Calculated properties

| formula | space group | case | theory | remark | result |
|---|---|---|---|---|---|
| hexagonal TiPdP | P-62m | - | DFT-PBEsol | - | D(E) averaged from about 0.2 eV below to about 0.2 eV above EF 0.847 states/eV per atom; isotropic shear modulus μ (Hill approximation) 85.31 GPa; Hill Young's modulus EH 222.3 GPa; C11 301.5 GPa; C12 149.3 GPa; C13 132.3 GPa |
| Ti2TaSn | Fm-3m | - | DFT-r2SCAN | - | D(E) averaged from about 0.2 eV below to about 0.2 eV above EF 0.782 states/eV per atom; Fermi-surface average of vF 3.221 10⁵ m/s; ħω_p (directional average) 3.656 eV; mean ρ0 × λ over crystal directions 12.40 10⁻¹⁶ Ω m² |
| rhombohedral Y2PtTe | R3m | - | DFT-PBEsol | - | D(E) averaged from about 0.2 eV below to about 0.2 eV above EF 0.346 states/eV per atom; Fermi-surface average of vF 3.207 10⁵ m/s; isotropic shear modulus μ (Hill approximation) 33.38 GPa; Hill Young's modulus EH 86.99 GPa; C11 105.4 GPa; C12 48.79 GPa |
| orthorhombic VNb5 | Cmmm | at a pressure of 7.5 GPa | DFT-PBEsol | - | D(E) averaged from about 0.2 eV below to about 0.2 eV above EF 1.504 states/eV per atom |
| orthorhombic NbV3Ni2 | Fmm2 | - | DFT-PBEsol | - | D(E) averaged from about 0.2 eV below to about 0.2 eV above EF 1.211 states/eV per atom; isotropic shear modulus μ (Hill approximation) 73.49 GPa; Hill Young's modulus EH 197.6 GPa; ν_VRH 0.344; speed of sound (longitudinal, polycrystalline) 6.359 km/s; transverse elastic wave velocity in the polycrystal 3.098 km/s |
| cubic Y2Rh6BC | Fm-3m | - | DFT-HSE06 | - | D(E) averaged from about 0.2 eV below to about 0.2 eV above EF 0.384 states/eV per atom |
| orthorhombic TaRuNiCu | Pmmm | (001) in-plane biaxial strain of -1.6% | DFT-PBEsol | - | D(E) averaged from about 0.2 eV below to about 0.2 eV above EF 0.186 states/eV per atom; Fermi-surface average of vF 4.191 10⁵ m/s; E_strained − E_unstrained 9.435 meV atom⁻¹; mean biaxial stress (tension positive) -7.533 GPa |
| tetragonal TiIrCo2 | P4/mmm | lattice fixed to that of TiIrPt2 | DFT-r2SCAN | doubtful | D(E) averaged from about 0.2 eV below to about 0.2 eV above EF 0.647 states/eV per atom; Fermi-surface average of vF 3.218 10⁵ m/s; electron spin polarization in an energy window around EF -72.59 %; largest atomic spin magnetic moment 1.832 Bohr magnetons; ħω_p (directional average) 3.930 eV; basal-plane Drude plasma energy ħω_p 3.653 eV |
| hexagonal Sc3CoAl3Ge2 | P-62m | - | r²SCAN+rVV10 | - | D(E) averaged from about 0.2 eV below to about 0.2 eV above EF 0.293 states/eV per atom |
| Cu6SnSb | Fm-3m | - | DFT-PBEsol | - | D(E) averaged from about 0.2 eV below to about 0.2 eV above EF 0.267 states/eV per atom |
| hexagonal Zn3SeC3 | P-6m2 | - | vdW-DF3-opt2 | - | D(E) averaged from about 0.2 eV below to about 0.2 eV above EF 0.362 states/eV per atom |
| tetragonal Co2PdPt5 | I4/mmm | uniaxial strain ε = +2.4% along [001] | WC | - | D(E) averaged from about 0.2 eV below to about 0.2 eV above EF 1.496 states/eV per atom; electron spin polarization in an energy window around EF -51.15 %; largest atomic spin magnetic moment 1.993 Bohr magnetons |
| orthorhombic RhNiCu2 | Pmm2 | - | DFT-PBEsol | - | D(E) averaged from about 0.2 eV below to about 0.2 eV above EF 1.233 states/eV per atom; Fermi-surface average of vF 2.232 10⁵ m/s; electron spin polarization in an energy window around EF -20.57 %; isotropic shear modulus μ (Hill approximation) 74.87 GPa; Hill Young's modulus EH 199.5 GPa; largest atomic spin magnetic moment 0.381 Bohr magnetons |
| cubic HfCo3B | Pm-3m | - | DFT-HSE06 | - | D(E) averaged from about 0.2 eV below to about 0.2 eV above EF 0.093 states/eV per atom; isotropic shear modulus μ (Hill approximation) 122.9 GPa; Hill Young's modulus EH 315.9 GPa; C11 474.2 GPa; C12 131.1 GPa; C44 98.02 GPa |
| tetragonal Mg5ZnSe | P4/mmm | - | DFT (LDA) | - | D(E) averaged from about 0.2 eV below to about 0.2 eV above EF 0.312 states/eV per atom |
| cubic Mg3Y | Pm-3m | - | DFT-HSE06 | - | D(E) averaged from about 0.2 eV below to about 0.2 eV above EF 0.677 states/eV per atom; Fermi-surface average of vF 5.866 10⁵ m/s |